First-principles data

clean InP(110), N atom (in C2H6N; bonded to 2 C, and to In of the surface) of the adsorbed product of the step Ti(NMe2)4 → Ti(NMe2)3* + NMe2*, adsorbate coverage of 0.68 per nm² by r2SCAN+rVV10 (remark: the product may have lower forms) => shortest bond length N-C 1.44 Å, longest bond length N-C 1.45 Å, bond length N-In (to the surface) 2.09 Å, height above the adsorbate-free surface's top heavy atom 1.8 Å